DFT results

Task: estimate the PBEsol result for substitutional Ag on the Al site at the Σ5 (210)[001] symmetric tilt grain boundary in L1₂-ordered Al₃Sc (1.12 nm² per solute atom) (remark: not checked against measurements).
Answer: E_seg,min (from a substitutional site in bulk Al₃Sc, negative if bound) -0.55 eV